crystal & space group & system & functional & remark & result \\
\hline
trigonal GaAl5N5As & P3m1 & - & rVV10 & - & density of states within about 0.4 eV of the Fermi level 0.095 states/eV per atom \\
Hf3W3Zr2C4 & P3m1 & +3.6% biaxial strain in the (0001) plane & r²SCAN & - & density of states within about 0.4 eV of the Fermi level 0.647 states/eV per atom \\
cubic NbCo & Pm-3m & - & AM05 & - & density of states within about 0.4 eV of the Fermi level 1.273 states/eV per atom; largest spin moment on one atom 1.017 μB \\
monoclinic PdNiGeSi & Pm & at 9 GPa & r²SCAN & - & density of states within about 0.4 eV of the Fermi level 0.253 states/eV per atom \\
klockmannite CuSe & P63/mmc & +2% uniaxial strain along [0001], other dimensions held & PBEsol & - & density of states within about 0.4 eV of the Fermi level 0.328 states/eV per atom; energy relative to the unstrained cell 3.125 meV/atom; uniaxial stress, positive in tension 2.605 GPa \\
orthorhombic Fe3NiSi8 & Pmmm & - & PBE & - & density of states within about 0.4 eV of the Fermi level 0.568 states/eV per atom \\
monoclinic Ta5NbC6 & C2/m & -0.8% uniaxial strain along [100] & r²SCAN & - & density of states within about 0.4 eV of the Fermi level 0.302 states/eV per atom; energy relative to the unstrained cell 1.080 meV/atom; uniaxial stress, positive in tension -3.979 GPa \\
monoclinic HfW2TiO8 & Pm & -2% uniaxial strain along [010] & PBEsol & - & density of states within about 0.4 eV of the Fermi level 0.344 states/eV per atom; energy relative to the unstrained cell 4.599 meV/atom; uniaxial stress, positive in tension -6.325 GPa \\
orthorhombic P & Cmce & - & LDA & - & density of states within about 0.4 eV of the Fermi level 0.090 states/eV per atom \\
RuIr2NiSi8 & Cm & - & r²SCAN & - & density of states within about 0.4 eV of the Fermi level 0.338 states/eV per atom \\
tetragonal Ba2FeTeO6 & P4/mmm & P4/mmm order with 67% unlike pairs & PBEsol & - & density of states within about 0.4 eV of the Fermi level 0.230 states/eV per atom; spin polarisation near the Fermi level -52.14 %; largest spin moment on one atom 3.611 μB; energy relative to the Fm-3m order 33.72 meV/atom \\
orthorhombic TiTaNbRu3 & Pmm2 & - & RPBE & - & density of states within about 0.4 eV of the Fermi level 0.788 states/eV per atom \\
tetragonal CoNi4Si10 & I4/mmm & -2% uniaxial strain along [100] & PBEsol & - & density of states within about 0.4 eV of the Fermi level 0.235 states/eV per atom; energy relative to the unstrained cell 2.521 meV/atom; uniaxial stress, positive in tension -3.006 GPa \\
trigonal Nb2W2SSe7 & P3m1 & at 2 GPa & GFN1-xTB (tight binding) & - & density of states within about 0.4 eV of the Fermi level 0.568 states/eV per atom \\
Co3Te4 & Fd-3m & +2% biaxial strain in the (001) plane & r²SCAN & - & density of states within about 0.4 eV of the Fermi level 0.605 states/eV per atom; spin polarisation near the Fermi level -33.21 %; largest spin moment on one atom 1.497 μB \\
trigonal Ti3Mo3C2O4 & P-3m1 & - & PBEsol & doubtful: the average over energy may be far from the value at the Fermi level itself, and can even change the other way & density of states within about 0.4 eV of the Fermi level 0.510 states/eV per atom \\
tetragonal Y2CoAl8 & P4/mmm & on the lattice of Y2CoGa8 & r2SCAN+rVV10 & - & density of states within about 0.4 eV of the Fermi level 0.295 states/eV per atom \\
monoclinic LaYCo4Au4As4 & Pm & - & PBEsol & - & density of states within about 0.4 eV of the Fermi level 0.763 states/eV per atom; spin polarisation near the Fermi level -15.51 %; largest spin moment on one atom 0.499 μB \\
hexagonal Mn5Si3 & P63/mcm & +2% uniaxial strain along [11-20] & LDA & - & density of states within about 0.4 eV of the Fermi level 1.120 states/eV per atom; energy relative to the unstrained cell 5.220 meV/atom; uniaxial stress, positive in tension 8.002 GPa \\
orthorhombic Ta2C & Pbcn & on the lattice of Mo2C & WC & - & density of states within about 0.4 eV of the Fermi level 0.335 states/eV per atom \\
orthorhombic InB5As6 & Amm2 & at 6 GPa & rev-vdW-DF2 & - & density of states within about 0.4 eV of the Fermi level 0.145 states/eV per atom \\
monoclinic Al3B5As8 & Cm & - & LDA & - & density of states within about 0.4 eV of the Fermi level 0.125 states/eV per atom \\
tetragonal ScMn2AlAs & I4mm & spins ferromagnetic & PBEsol & - & density of states within about 0.4 eV of the Fermi level 0.678 states/eV per atom; spin polarisation near the Fermi level -0.81 %; largest spin moment on one atom 2.092 μB \\
LiAgSbNi3O8 & R3m & - & r²SCAN & - & density of states within about 0.4 eV of the Fermi level 0.332 states/eV per atom; spin polarisation near the Fermi level 96.55 %; largest spin moment on one atom 1.024 μB \\
trigonal CaCdNi5Zn5 & P3m1 & - & WC & - & density of states within about 0.4 eV of the Fermi level 0.636 states/eV per atom \\
TiTa3Co8 & P-4m2 & -3% biaxial strain in the (001) plane, other dimensions held & PBEsol & - & density of states within about 0.4 eV of the Fermi level 1.308 states/eV per atom; largest spin moment on one atom 0.000 μB; energy relative to the unstrained cell 44.63 meV/atom; mean in-plane stress, positive in tension -20.75 GPa \\
Ge3Si5C4 & P3m1 & - & GFN1-xTB (tight binding) & - & density of states within about 0.4 eV of the Fermi level 0.278 states/eV per atom \\
Y-123 (YBa2Cu3O7) & - & -4.5% biaxial strain in the (010) plane, other dimensions held & PBEsol & - & density of states within about 0.4 eV of the Fermi level 0.293 states/eV per atom; energy relative to the unstrained cell 54.76 meV/atom; mean in-plane stress, positive in tension -16.76 GPa \\
HfTi5C3N3 & Cm & +3.6% biaxial strain in the (100) plane, other dimensions held & r²SCAN & - & density of states within about 0.4 eV of the Fermi level 0.325 states/eV per atom; energy relative to the unstrained cell 49.87 meV/atom; mean in-plane stress, positive in tension 19.81 GPa \\
tetragonal GdSn3 & P4/mmm & - & r²SCAN & - & density of states within about 0.4 eV of the Fermi level 0.490 states/eV per atom; largest spin moment on one atom 6.832 μB \\
hexagonal AlB2N3 & P63/mmc & - & rev-vdW-DF2 & - & density of states within about 0.4 eV of the Fermi level 0.385 states/eV per atom \\
trigonal GaAl2Sb3 & P-3m1 & - & LDA & - & density of states within about 0.4 eV of the Fermi level 0.556 states/eV per atom \\